Computed values

Formula	Case	Functional	Remark	Thermochemical threshold at 0 K [eV]
gas-phase DEA reaction NiHF + e⁻ → NiH + F⁻	-	CCSD(T)//ωB97X-D3(BJ)	not checked against measurements	1.04
gas-phase ion-pair formation e⁻ + IrMeF2 → IrF2⁻ + CH3⁺ + e⁻	-	ωB97M-V//ωB97X-D3(BJ)	not checked against measurements	9.59
gas-phase dissociative electron attachment e⁻ + ZrCp(OH) → ZrCp⁻ + OH	-	r²SCAN-D4//ωB97X-D3(BJ)	not checked against measurements	4.87
the gas-phase ion-pair formation e⁻ + BiPh3 → BiPh2⁺ + Ph⁻ + e⁻	-	PBE0-D3(BJ)//ωB97X-D3(BJ)	not checked against measurements	8.33
gas-phase dissociative electron attachment e⁻ + Ga(dmae) → Ga⁻ + dmae	dmae: 2-dimethylaminoethoxo	B2GP-PLYP-D3(BJ)//ωB97X-D3(BJ)	not checked against measurements; an atom's spin-orbit lowering may be too small	4.45
the gas-phase dissociative electron attachment e⁻ + P(tBu) → P + tBu⁻	-	B2GP-PLYP-D3(BJ)//ωB97X-D3(BJ)	not checked against measurements	2.51
gas-phase dissociative ionization e⁻ + SiMe3(O2CH) → SiMe2(O2CH) + CH3⁺ + 2 e⁻	-	CCSD(T)//ωB97X-D3(BJ)	not checked against measurements	13.75
gas-phase dissociative electron attachment e⁻ + In(allyl)3 → In(allyl)2 + allyl⁻	-	ωB97M-V//ωB97X-D3(BJ)	not checked against measurements	1.43
the gas-phase dissociative electron attachment e⁻ + RuBr(CO)3 → RuBr(CO)2⁻ + CO	-	CCSD(T)//ωB97X-D3(BJ)	not checked against measurements	-1.74
electron-impact ion-pair formation from gas-phase GaCl$_2$ giving GaCl⁺ and Cl⁻	-	B2GP-PLYP-D3(BJ)//ωB97X-D3(BJ)	not checked against measurements	8.34
the gas-phase dissociative ionization e⁻ + TiF4(PMe3) → TiF3(PMe3)⁺ + F + 2 e⁻	-	B2GP-PLYP-D3(BJ)//ωB97X-D3(BJ)	not checked against measurements	11.81
process SiH$_3$(OCH$_2$CF$_3$)(g) + e⁻ → SiH$_2$(OCH$_2$CF$_3$)(g) + H⁺(g) + 2e⁻	-	r²SCAN-D4//ωB97X-D3(BJ)	not checked against measurements	17.33
electron-impact ion-pair formation from gas-phase WOF$_4$(AsH$_3$) giving WOF$_3$(AsH$_3$)⁺ and F⁻	-	r²SCAN-D4//ωB97X-D3(BJ)	not checked against measurements	9.41
gas-phase dissociative electron attachment e⁻ + Te(NMe2)2 → Te(NMe2) + NMe2⁻	-	B2GP-PLYP-D3(BJ)//ωB97X-D3(BJ)	not checked against measurements	1.28
electron-induced heterolysis CuF(NH$_2$) → CuF⁺ + NH$_2$⁻ in the gas phase	-	ωB97M-V//ωB97X-D3(BJ)	not checked against measurements	12.27
gas-phase electron-impact dissociative ionization V(O)H$_3$ + e⁻ → V(O)H$_2$⁺ (rearranged) + H + 2e⁻	-	CCSD(T)//ωB97X-D3(BJ)	not checked against measurements; some of this molecule's thresholds have a large triples correction	9.72